Task: estimate the PW91 result for 2H-Si0.5Ge0.5 (uniaxial [11-20] strain of -3%).
Answer: calculated energy gap 0.17 eV
Measurements on Si0.5Ge0.5 (alloy, amorphous) find an optical gap of 1.43 eV (film, hydrogenated a-Si,Ge:H, about 50 at.% Ge, magnetron sputtered, Tauc plot).